DFT results

We ran GGA-PBEsol on a neutral Ir vacancy in IrPd₃Sc₂Si₄ (P4̄m2) (40-atom cell, from the pure elements) and found that its defect formation energy is 2.58 eV.